Calculated properties

- orthorhombic Ag₃SbTe₄ in Pmn2₁, Si replacing Sb, substituted fraction x = 1/4: r2SCAN meta-GGA cell length a 8.924 Å, length of lattice vector b 7.796 Å, lattice constant c 7.455 Å, mean distance between the dopant and its 4 nearest neighbours 2.541 Å, lattice volume change on a per-atom basis -2.281 %
- trigonal LN, Te replacing Nb, 25% Te doping: r2SCAN meta-GGA (remark: doubtful) net μ_spin per cell 0.440 Bohr magnetons, largest local spin magnetic moment μ_spin 0.067 Bohr magnetons